Calculated properties

When Na₂TlPS₄ (space group I4̄2m) is calculated with PET-OMat-S (machine-learned potential) (remark: without LO-TO splitting), the highest optical phonon frequency at Γ is 511 1/cm.
We ran PET-MAD-S 1.6 (machine-learned potential) on Pb₂CdSTe₂ (space group P3̄m1) and found that its elastic stiffness constant C44 is 23.07 GPa, its VRH Poisson's ratio is 0.325, its longitudinal sound velocity v_l (polycrystalline) is 3.115 km/s, its S-wave velocity of the polycrystalline material is 1.585 km/s and its θ_D from elastic constants is 170.4 K.
We ran r2SCAN+SOC on Sc₅Pd₂Au (space group I4/mcm) and found that its density of states within about 0.4 eV of the Fermi energy is 1.026 states/eV per atom.
When C at the N position in LiUN₂ (space group I4₁/amd) (1 out of 16) is calculated with r2SCAN meta-GGA, the density of states within about 0.4 eV of the Fermi energy is 0.304 states/eV per atom, the spin polarization P close to the Fermi level is 97.54 %, the total spin moment m_s of the cell is 7 μB and the largest local magnetic moment (spin contribution) is 1.050 μB.